{"formula": "Y3GaO6", "sg": "Cmc21", "case": "at 4 GPa", "xc": "HSE", "average volume per atom [Å3/atom]": 12.9}